Simulation summary

At the DFT-PBEsol level, Lu6O3N2 (C2/m) shows a density of states within about 0.4 eV of the Fermi level of 0.318 states/eV per atom.
At the HISS level, rhombohedral B13C2 shows a density of states within about 0.4 eV of the Fermi level of 0.171 states/eV per atom, an elastic constant C11 of 564.9 GPa, an elastic constant C12 of 124.0 GPa, an elastic constant C13 of 75.25 GPa, an elastic constant C33 of 495.9 GPa and an elastic constant C44 of -3.57 GPa.
At the SCAN+rVV10 level, Ir2Ni2Cu2AlGa5 (I4mm) (at 4 GPa) shows a density of states within about 0.4 eV of the Fermi level of 0.260 states/eV per atom.
At the r²SCAN+rVV10 level, Mo4Rh8Co3Ir (Cm) shows a density of states within about 0.4 eV of the Fermi level of 0.653 states/eV per atom, a spin polarisation near the Fermi level of 5.35 % and a largest spin moment on one atom of 1.705 μB.
According to rVV10, C2H4Te2 (Pna2_1) has a density of states within about 0.4 eV of the Fermi level of 0.249 states/eV per atom.
At the optB86b-vdW level, Ca2In (Pnma) (+2% biaxial strain in the (001) plane) shows a density of states within about 0.4 eV of the Fermi level of 0.839 states/eV per atom.
According to r²SCAN+D4, La4In5Se13 (Pbam) has a density of states within about 0.4 eV of the Fermi level of 0.143 states/eV per atom.
According to rVV10, NbIr (Pmma) has a density of states within about 0.4 eV of the Fermi level of 0.915 states/eV per atom.